First-principles data

According to r²SCAN+rVV10, LaCmBr₆ (No. 146) has a calculated density of 4.76 g/cm^3, an energy relative to competing phases of 89 meV atom⁻¹ and a crystal binding energy relative to isolated atoms of 4.25 eV per atom.

According to r2SCAN, SrPbTi2O6 (R3m) has a calculated density of 6.60 g/cm^3 and a crystal binding energy relative to isolated atoms of 6.09 eV per atom.

According to PBE, inverse Heusler Fe₂CoGa has a calculated density of 8.48 g/cm^3, an energy relative to competing phases of 33 meV atom⁻¹, a crystal binding energy relative to isolated atoms of 4.51 eV per atom and a total density of states (TDOS) at EF of 0.93 per eV per atom.

At the r²SCAN+U level, Cs₂FeVO₅ (No. 46) shows a calculated density of 4.14 g/cm^3 and an energy relative to competing phases of 45 meV atom⁻¹.

According to r²SCAN+U, MnScCl₆ (No. 5) has a calculated density of 2.46 g/cm^3 and an energy relative to competing phases of 15 meV atom⁻¹.

At the r²SCAN+rVV10 level, As₂SeS₂ (No. 36) shows a calculated density of 3.69 g/cm^3 and a crystal binding energy relative to isolated atoms of 3.13 eV per atom.

Experiment gives AgBiTe2 (room-temperature phase, hexagonal) a density of 8.3 g/cm³ (298 K, not thermodynamically stable, X-ray). At the r²SCAN+rVV10 level, AgBiTe₂ (No. 166) shows a calculated density of 8.15 g/cm^3, an energy relative to competing phases of 12 meV atom⁻¹ and a crystal binding energy relative to isolated atoms of 2.84 eV per atom.

According to r²SCAN+U, Rb₃Co₄O₈ (No. 1) has a calculated density of 4.02 g/cm^3.

According to r2SCAN, Cs₂ThI₃Cl₃ (No. 156) has a calculated density of 4.20 g/cm^3, an energy relative to competing phases of 24 meV atom⁻¹ and a crystal binding energy relative to isolated atoms of 3.71 eV per atom.

According to PBE, NbOsSi (No. 189) (without spin polarization) has a calculated density of 11.44 g/cm^3, a crystal binding energy relative to isolated atoms of 7.20 eV per atom and a total density of states (TDOS) at EF of 0.84 per eV per atom.

At the r2SCAN level, NaAu (No. 227) shows a calculated density of 9.27 g/cm^3, a crystal binding energy relative to isolated atoms of 2.56 eV per atom and a total density of states (TDOS) at EF of 0.29 per eV per atom.

According to r2SCAN, ZrIrH (No. 63) has a calculated density of 12.00 g/cm^3, a crystal binding energy relative to isolated atoms of 5.71 eV per atom and a total density of states (TDOS) at EF of 0.286 per eV per atom.

According to r²SCAN+rVV10, KCuSe (No. 14) has a calculated density of 4.14 g/cm^3 and a crystal binding energy relative to isolated atoms of 3.32 eV per atom.

At the r2SCAN level, LuPdAl (No. 189) shows a calculated density of 9.03 g/cm^3, an energy relative to competing phases of 17 meV atom⁻¹, a crystal binding energy relative to isolated atoms of 4.91 eV per atom and a total density of states (TDOS) at EF of 0.57 per eV per atom.

According to r2SCAN, AlGeS (R-3m) has a calculated density of 3.20 g/cm^3, an energy relative to competing phases of 61 meV atom⁻¹ and a crystal binding energy relative to isolated atoms of 4.14 eV per atom.

According to r²SCAN+rVV10, K₂CaZrSe₄ (No. 15) has a calculated density of 3.97 g/cm^3, an energy relative to competing phases of -20 meV atom⁻¹ and a crystal binding energy relative to isolated atoms of 4.40 eV per atom.

Experimentally, YVO4 (I41/amd) has a density of 4.25 g/cm³ (zircon, calculated from X-ray cell). At the r²SCAN+U level, YVO₄ (No. 141) shows a calculated density of 4.24 g/cm^3 and an energy relative to competing phases of -196 meV atom⁻¹.

Measurements on Mg2TiO4 (spinel, Fd-3m) find a density of 3.53 g/cm³ (X-ray density). According to r²SCAN+rVV10, inverse spinel Mg₂TiO₄ (No. 74) has a calculated density of 3.58 g/cm^3, an energy relative to competing phases of 33 meV atom⁻¹ and a crystal binding energy relative to isolated atoms of 6.03 eV per atom.

According to r²SCAN+rVV10, Zr₃N₃SF (No. 166) has a calculated density of 5.67 g/cm^3 and a crystal binding energy relative to isolated atoms of 6.88 eV per atom.

At the r2SCAN level, V₂CoB₆ (No. 166) shows a calculated density of 5.32 g/cm^3, a crystal binding energy relative to isolated atoms of 6.15 eV per atom and a total density of states (TDOS) at EF of 0.248 per eV per atom.

According to r2SCAN, BaCd₂(AsO₄)₂ (No. 148) has a calculated density of 5.82 g/cm^3, an energy relative to competing phases of 6 meV atom⁻¹ and a crystal binding energy relative to isolated atoms of 4.30 eV per atom.

According to r²SCAN+rVV10, Sc₂ZrAs₂Se₂ (No. 160) has a calculated density of 5.14 g/cm^3, an energy relative to competing phases of 88 meV atom⁻¹, a crystal binding energy relative to isolated atoms of 5.27 eV per atom and a total density of states (TDOS) at EF of 0.19 per eV per atom.

According to r²SCAN+D4, BTeOF₇ (No. 2) has a calculated density of 3.49 g/cm^3 and an energy relative to competing phases of 10 meV atom⁻¹.

At the r²SCAN+U level, LiTi₂F₆ (No. 22) shows a calculated density of 2.84 g/cm^3 and an energy relative to competing phases of 121 meV atom⁻¹.